{"formula": "rhombohedral CuNiF2", "sg": "R-3m", "xc": "r2SCAN+U+rVV10", "formation enthalpy [eV per atom]": -1.19}
{"formula": "trigonal WMo2Br12", "sg": "P-31m", "xc": "r2SCAN+U+rVV10", "formation enthalpy [eV per atom]": -0.67}
{"formula": "claudetite (As2O3)", "sg": "P21/c", "xc": "r2SCAN+rVV10", "formation enthalpy [eV per atom]": -1.30, "lab value": "formation enthalpy = -313 kcal/mol for As4O6 (monoclinic, 298 K)"}
{"formula": "trigonal CsSrPuCl6", "sg": "P-31c", "xc": "r2SCAN+rVV10", "formation enthalpy [eV per atom]": -2.57}
{"formula": "rhombohedral CaGe3", "sg": "R-3m", "xc": "DFT-r2SCAN", "formation enthalpy [eV per atom]": -0.22}
{"formula": "tetragonal Tl4RhSbCl12", "sg": "P4/mmm", "xc": "r2SCAN+rVV10", "formation enthalpy [eV per atom]": -1.13}
{"formula": "hexagonal LaAuGe", "sg": "P-6m2", "xc": "DFT-r2SCAN", "formation enthalpy [eV per atom]": -0.95}
{"formula": "trigonal CaIn6Sn2", "sg": "P-3m1", "xc": "DFT-r2SCAN", "formation enthalpy [eV per atom]": -0.14}
{"formula": "tetragonal Sc3FeAu2", "sg": "P4/mmm", "xc": "DFT-r2SCAN", "formation enthalpy [eV per atom]": -0.56}
{"formula": "MgTiCu4In2", "sg": "P4/mmm", "xc": "DFT-r2SCAN", "formation enthalpy [eV per atom]": -0.13}
{"formula": "cubic Ir7Si", "sg": "Fm-3m", "xc": "DFT-r2SCAN", "formation enthalpy [eV per atom]": -0.10}
{"formula": "monoclinic Pr3Si2S8I", "sg": "C2/c", "xc": "DFT-r2SCAN", "formation enthalpy [eV per atom]": -1.69}
{"formula": "La2Co3Sn", "sg": "R-3m", "xc": "DFT-r2SCAN", "formation enthalpy [eV per atom]": -0.07}
{"formula": "monoclinic Cs2MoCl4F2", "sg": "C2/m", "xc": "r2SCAN+U+rVV10", "formation enthalpy [eV per atom]": -2.17}
{"formula": "orthorhombic BaGdAuS3", "sg": "Cmcm", "xc": "DFT-r2SCAN", "formation enthalpy [eV per atom]": -1.82}
{"formula": "hexagonal LaAgHg", "sg": "P-6m2", "xc": "DFT-r2SCAN", "formation enthalpy [eV per atom]": -0.47}
{"formula": "monoclinic Ba5BiAt5", "sg": "C2/m", "xc": "r2SCAN+rVV10", "formation enthalpy [eV per atom]": -1.52}
{"formula": "orthorhombic Cs2FeO4 (cesium ferrate)", "sg": "Pnma", "xc": "r2SCAN+U", "formation enthalpy [eV per atom]": -1.42}
{"formula": "rhombohedral Mn5Co2", "sg": "R-3m", "xc": "DFT-r2SCAN", "formation enthalpy [eV per atom]": -0.13}
{"formula": "τ-Co20Al3B6", "xc": "DFT-r2SCAN", "formation enthalpy [eV per atom]": -0.20}
{"formula": "Ca2CuAu4Ga3", "sg": "P-4m2", "xc": "DFT-r2SCAN", "formation enthalpy [eV per atom]": -0.54}
{"formula": "orthorhombic Ir3InB2", "sg": "Pmma", "xc": "DFT-r2SCAN", "formation enthalpy [eV per atom]": -0.22}
{"formula": "tetragonal Ca2NiPt3Si4", "sg": "P-4m2", "xc": "DFT-r2SCAN", "formation enthalpy [eV per atom]": -0.93}
{"formula": "Y3AsSe2", "sg": "P-3m1", "xc": "DFT-r2SCAN", "formation enthalpy [eV per atom]": -1.99}